First-principles data

Within one-shot HSE06 on r²SCAN+rVV10 orbitals and geometries, a free-standing (011) film of 8 cation layers cut from polar orthorhombic (Pca21) ZrO2 (polar axis c, with 3 H2O taken up on each face per 38 Å² cell) (remark: not checked against measurements; includes the effect of the field from its faces' net charge) is found to have an excess energy per surface area (mean of both faces, relative to the crystal and free H2O at 0 K) of 0.056 J/m² and an energy relative to the bulk monoclinic (P21/c) phase and free H2O at 0 K of 78.9 meV per cation.
Within one-shot HSE06 on r²SCAN+rVV10 orbitals and geometries, a t-HfO2 (001) slab in vacuum (P42/nmc, 6 cation layers) (indexing cell: 3.6 × 3.6 × 5.2 Å, surface substitution: 3 O by 2 N, substitutions per face: 1 per 25 Å² cell) (remark: not checked against measurements; the film left that phase as it relaxed, and what it became depends on the search) is found to have an excess energy per surface area (mean of both faces, relative to the crystal and free NH3 and H2O at 0 K) of 4.276 J/m², an energy relative to the bulk monoclinic (P21/c) phase and free NH3 and H2O at 0 K of 1286.2 meV per cation and an energy change from the bare film (per 3 O replaced by 2 N, taking up NH3 and giving off H2O, negative if favorable) of 4.669 eV.
Within HSE06 on r²SCAN+rVV10 geometries, a t-Hf0.5Zr0.5O2 (112) slab in vacuum (P42/nmc, 8 cation layers) (indexed on a 3.6 × 3.6 × 5.2 Å cell, Hf and Zr in alternate planes, in-plane lattice relaxed, with areas as cut, bare) (remark: not checked against measurements; the film left that phase as it relaxed, and what it became depends on the search) is found to have an excess energy per surface area (mean of both faces, relative to the crystal) of 1.376 J/m², an energy relative to the bulk monoclinic (P21/c) phase of 518.6 meV per cation and a magnitude of the difference between its faces' vacuum levels of 0.01 eV.